Calculations on fcc Co (+1% biaxial strain in the (110) plane) with DFT (r2SCAN) yield a total magnetic moment per atom of 1.87 μB/atom. Experiment gives unstrained Co (close-packed cubic, Fm-3m) a saturation moment per atom of 1.7 μB.
Calculations on WNbSi₂ (space group R-3m, #166) with PET-OMat-S (machine-learned potential) (remark: without LO-TO splitting) yield a highest-frequency Γ mode without LO–TO splitting of 386 cm^-1.
With DFT (PBEsol), we obtain for SrPbTi2O6 (space group Pmm2) (+3% shear strain between [001] and [100]) an E_strained − E_unstrained of 2.431 meV/atom and a tangential stress of 2.237 GPa.
With hybrid DFT (HSE06), we obtain for LuYO₃ (space group P3m1, #156) (+1% biaxial strain in the (0001) plane) a calculated smallest valence-to-conduction band gap at the same k-point of 6.061 eV.
With PBE+D3(BJ), we obtain for Te-I (-1% biaxial strain in the (0001) plane) an E_strained − E_unstrained of 0.939 meV/atom and a mean biaxial stress (tension positive) of -0.484 GPa.
Calculations on Na2NiGeO4 (space group Pc) with PBE+U yield a formation energy of -1.88 eV atom⁻¹.
With DFT-LDA, we obtain for NaCrSe₂ (space group R-3m, #166) a largest local spin magnetic moment μ_spin of 3.315 μ_B. In experiments on NaCrSe2 (R-3m), the ordered moment is 2.36 μB (for Cr, powder neutron diffraction).
With SevenNet-l3i5 (machine-learned potential), we obtain for SnCdO₂ (space group P4mm, #99) (remark: doubtful: it includes the strain energy of another functional's geometry) a formation energy of -0.99 eV atom⁻¹.